[r²SCAN+rVV10] AgV4S8 [Pm]: ⟨V_Bader⟩(Ag) = 21.7 Å³, ⟨V_Bader⟩(V) = 8.9 Å³, ⟨V_Bader⟩(S) = 21.7 Å³
[r²SCAN+rVV10] C18H24Cl2N4O2 [P-1]: energy separation between the two highest valence bands = 0.05 eV
[r²SCAN] AlGe [Imm2]: real dielectric function ε1(633 nm) = 8.7, ε″(633 nm) = 6.7
[r²SCAN] CrTiSi [P-62m]: reflectance (λ = 450 nm) = 56 %, reflectance (λ = 550 nm) = 51 %, reflectance (λ = 633 nm) = 52 %, reflectance (λ = 650 nm) = 53 %
[r²SCAN] SrNiPt [P63/mmc]: maximum ρλ over the transport axes = 82.3 ×10⁻¹⁶ Ω m²
[r²SCAN+rVV10] RbFrO2 [C2/c]: formation energy relative to the convex hull = 23 meV/atom, density = 5.74 g/cm3, ΔEf with SOC = -1.137 eV per atom
[r²SCAN+U+rVV10] MnPbNa2Br8 [P2/m]: calculated Eg (with SOC) = 0.00 eV
[r²SCAN+rVV10] C8H7KS2 [P2_1/c]: V/N = 12.5 Å^3/atom
[r²SCAN+rVV10] C11H10ClNO2S [P-1]: S NQCC (absolute value) = 43.1 MHz, frequency of the uppermost S NQR line = 23.9 MHz, Cl-site Vzz = 34.7 ×10²¹ V/m², electric field gradient asymmetry η at the chlorine nucleus = 0.04, Cl NQCC (absolute value) = 68.6 MHz, frequency of the uppermost Cl NQR line = 34.3 MHz
[r²SCAN] Cr2N [P-31m]: magnetic moment = 0.00 μB per atom
[r²SCAN] In3Ir2Ba2 [C2/m]: imaginary part of the interband dielectric function at 0.5 eV = 51, imaginary part of the interband dielectric function at 0.75 eV = 46, imaginary part of the interband dielectric function at 1 eV = 36, imaginary part of the interband dielectric function at 1.25 eV = 24, imaginary part of the interband dielectric function at 1.5 eV = 16, imaginary part of the interband dielectric function at 2 eV = 13
[r²SCAN] RhZn2F8 [C2/m]: K0 = 77 GPa
[r²SCAN] In7La [Fm-3m]: K0 = 46 GPa
[r²SCAN+rVV10] PtSeS [P21/m]: effective mass of electrons along the crystallographic b axis = 0.27 mₑ, effective electron mass at 4° to the a direction = 0.28 mₑ, electron effective mass at 4° from c* = 0.33 mₑ
[r²SCAN] TbDyCu2O4 [P-3m1]: electron DOS effective mass = 1.8 mₑ, effective DOS Nc (T = 300 K) = 6.1e+19 cm⁻³, energy difference between the first and second conduction bands = 0.52 eV, effective mass of a hole (m*h) = 3.4 mₑ, valence band DOS mass = 14 mₑ, Nv at room temperature = 1.3e+21 cm⁻³
[r²SCAN+rVV10] UNa2GeSe4 [P2/m]: effective mass of electrons along the crystallographic b axis = 3.0 mₑ, electron m* (∥ c) = 5.5 mₑ